Calculated properties

r2SCAN meta-GGA predicts that the bound S–vacancy pair, with the vacancy on the N site, in trigonal Ta2N (P-31m) (the lowest of the inequivalent N sites, S next to 6 Ta) (remark: not checked against measurements; the lowest interstitial has a host atom off its site, which may take a high barrier to reach; in the undisturbed crystal it would dissolve less, bind to vacancies more strongly and perhaps move faster) has a binding energy of interstitial S to the vacancy (positive if they attract, without zero-point energy) of 2.66 eV and a binding energy of interstitial S to the vacancy (positive if they attract, with zero-point energy) of 2.66 eV. PBEsol on rescaled RPBE geometries gives S at a vacancy trap site in cubic Co (Fm-3m) (ferromagnetic, S next to 12 Co) (remark: not checked against measurements) a binding energy of interstitial S to the vacancy (positive if they attract, without zero-point energy) of 3.29 eV.